First-principles data

SevenNet-0 (machine-learned potential) predicts that MgGeZnO3 (space group P3m1) has a volume of 13.6 Å³/atom.